DFT results

When the reaction O-[C6H15Si]* + MoCl5 → O-MoCl4* + [C6H15Si]Cl at a full inhibitor layer of butyl(dimethylamino)dimethylsilane (bound by SiMe2(nBu)(NMe2) + H* → SiC6H15* + C2H7N; 2.1 per nm²), less one molecule per cell, on amorphous SiO2 with 4.1 OH per nm² (1.45 nm² cell) is calculated with optB88-vdW//r2SCAN+rVV10 (remark: not checked against measurements; one patch of a glass that a learned potential made; the slab has a lower form), the ETS relative to the separated reactants is 1.16 eV, the activation energy Ea referenced to the adsorbed state is 2.07 eV, the reaction energy with the products still adsorbed, referenced to the separated reactants is -0.06 eV and the energy of the separated products relative to the separated reactants is 0.32 eV.